DFT results

We ran transition-state theory on r2SCAN+rVV10 on the reaction PH2(tBu) → C4H10P* + H* (by P-H scission, with the H going to the surface's N, opening one of the surface's Si-N bonds; PH2(tBu) = (tert-butyl)phosphine) on amorphous Si3N4 film surface with NH2 and NH site densities of 4.3 and 4.3 nm⁻², respectively (at a gas pressure of 10 Pa, in a 1.16 nm² simulation cell) (remark: this method missed its lab check on sticking probabilities; its edge-sharing tetrahedra may be unusually reactive; one patch of a glass that a learned potential made; the product can fall back, so it assumes a further step that takes 1 s; the slab has a lower form) and found that its log10 of the net rate per site in s⁻¹, ignoring competing reactions (150 °C) is -18.9, its log10 of the net rate per site in s⁻¹, ignoring competing reactions (250 °C) is -17.9, its log10 of the net rate per site in s⁻¹, ignoring competing reactions (350 °C) is -17.2 and its log10 of the net rate per site in s⁻¹, ignoring competing reactions (450 °C) is -16.7.

When the reaction [C5H8N]* + Ru(EtCp)2 → EtCp* + [C5H8N]Ru(EtCp)* (Ru(EtCp)2 = bis(ethylcyclopentadienyl)ruthenium) at a full inhibitor layer of pentanenitrile (bound by BuCN → C5H8N* + ½ H2; 2.5 per nm²) on clean ruthenium (0001) surface (at a gas pressure of 10 Pa, in a 1.57 nm² simulation cell) is calculated with transition-state theory on r2SCAN+rVV10 (remark: not checked against measurements; from a constrained structure, not a true saddle; the final products' energy is unknown; with estimated vibrations), the log10 of the net rate per site in s⁻¹, ignoring competing reactions (150 °C) is -40.4, the log10 of the net rate per site in s⁻¹, ignoring competing reactions (250 °C) is -33.0 and the log10 of the net rate per site in s⁻¹, ignoring competing reactions (350 °C) is -27.9.

We ran transition-state theory on HSE06-D3(BJ)//r2SCAN+rVV10 on the reaction O-[C5H15N2Si]* + Hf(NMe2)4 → O-Hf(NMe2)3* + [C5H15N2Si]NMe2 (Hf(NMe2)4 = tetrakis(dimethylamido)hafnium) at a full inhibitor layer of tris(dimethylamino)(methyl)silane (bound by SiMe(NMe2)3 + H* → SiC5H15N2* + C2H7N; 1.4 per nm²) on amorphous SiO2 with 4.1 OH per nm² (1.45 nm² cell, gas at 10 Pa) (remark: not checked against measurements; from a constrained structure, not a true saddle; one patch of a glass that a learned potential made; the separated products may be too high; the slab has a lower form; the true top may be higher; with estimated vibrations) and found that its log10 of the net rate per site in s⁻¹, ignoring competing reactions (150 °C) is -15.5, its log10 of the net rate per site in s⁻¹, ignoring competing reactions (250 °C) is -13.6 and its log10 of the net rate per site in s⁻¹, ignoring competing reactions (350 °C) is -12.3.

When the reaction AlMe3 → AlMe2* + Me* (AlMe3 = trimethylaluminium) at a full inhibitor layer of aniline (bound by aniline + OH* → C6H6N* + H2O; 4.5 per nm²), less one molecule per cell, on amorphous Al2O3 with 7.2 OH per nm² (1.11 nm² cell, gas at 10 Pa) is calculated with transition-state theory on r2SCAN+rVV10 (remark: not checked against measurements; one patch of a glass that a learned potential made; the product can fall back, so it assumes a further step that takes 1 s; the slab has a lower form; with estimated vibrations), the log10 of the net rate per site in s⁻¹, ignoring competing reactions (150 °C) is -2.2, the log10 of the net rate per site in s⁻¹, ignoring competing reactions (250 °C) is -4.7 and the log10 of the net rate per site in s⁻¹, ignoring competing reactions (350 °C) is -6.4.

We ran transition-state theory on HSE06-D3(BJ)//r2SCAN+rVV10 on the reaction [C2H3O2]* + HfCl4 → Cl* + [C2H3O2]HfCl3* at a full inhibitor layer of acetic acid (bound by AcOH + OH* → C2H3O2* + H2O; 6.7 per nm²), less one molecule per cell, on a-HfO2 (6.7 OH/nm²) (at a gas pressure of 10 Pa, in a 1.19 nm² simulation cell) (remark: not checked against measurements; an unconfirmed saddle; in the adsorbed product the ligand only bridges to the surface; one patch of a glass that a learned potential made; the product can fall back, so it assumes a further step that takes 1 s; with estimated vibrations) and found that its log10 of the net rate per site in s⁻¹, ignoring competing reactions (150 °C) is -5.5, its log10 of the net rate per site in s⁻¹, ignoring competing reactions (250 °C) is -3.1 and its log10 of the net rate per site in s⁻¹, ignoring competing reactions (350 °C) is -2.6.

When the reaction AlMe2(OiPr) → C5H12AlO* + H* (by C-H scission; AlMe2(OiPr) = isopropoxodimethylaluminium) at a full inhibitor layer of butanethiol (bound by BuSH → C4H9S* + ½ H2; 6.1 per nm²) on clean copper (111) surface (at a gas pressure of 10 Pa, in a 1.48 nm² simulation cell) is calculated with transition-state theory on rev-vdW-DF2//r2SCAN+rVV10 (remark: not checked against measurements; a surface atom is drawn up, over an unknown barrier; from a constrained structure, not a true saddle; the final products' energy is unknown; with estimated vibrations), the log10 of the net rate per site in s⁻¹, ignoring competing reactions (150 °C) is -33.5, the log10 of the net rate per site in s⁻¹, ignoring competing reactions (250 °C) is -27.4 and the log10 of the net rate per site in s⁻¹, ignoring competing reactions (350 °C) is -23.2.

When the reaction [C5H7O2]* + Mo(C6H6)2 → [C5H7O2]Mo(C6H6)* + C6H6 at a full inhibitor layer of acetylacetone (enol) (bound by Hacac → C5H7O2* + ½ H2; 3.4 per nm²) on bare (100) face of TiN (at a gas pressure of 10 Pa, in a 1.78 nm² simulation cell) is calculated with transition-state theory on r2SCAN+rVV10 (remark: not checked against measurements; a higher saddle may lie on the way; a spectator ligand has slipped on or left its metal; a structure isn't fully relaxed; an unconfirmed saddle; its electronic state is in doubt; with estimated vibrations), the log10 of the net rate per site in s⁻¹, ignoring competing reactions (150 °C) is -40.6, the log10 of the net rate per site in s⁻¹, ignoring competing reactions (250 °C) is -32.8 and the log10 of the net rate per site in s⁻¹, ignoring competing reactions (350 °C) is -27.5.

We ran transition-state theory on rev-vdW-DF2//r2SCAN+rVV10 on the reaction [C5H7O2]* + Mo(cht)(CO)3 → [C5H7O2]Mo(cht)(CO)2* + CO (Mo(cht)(CO)3 = tricarbonyl(cycloheptatriene)molybdenum) at a full inhibitor layer of acetylacetone (enol) (bound by Hacac → C5H7O2* + ½ H2; 2.7 per nm²) on clean tungsten (110) surface (at a gas pressure of 10 Pa, in a 1.48 nm² simulation cell) (remark: not checked against measurements; a spectator ligand has slipped on or left its metal; from a constrained structure, not a true saddle; the product can fall back, so it assumes a further step that takes 1 s; with estimated vibrations) and found that its log10 of the net rate per site in s⁻¹, ignoring competing reactions (150 °C) is -27.4, its log10 of the net rate per site in s⁻¹, ignoring competing reactions (250 °C) is -23.1 and its log10 of the net rate per site in s⁻¹, ignoring competing reactions (350 °C) is -20.1.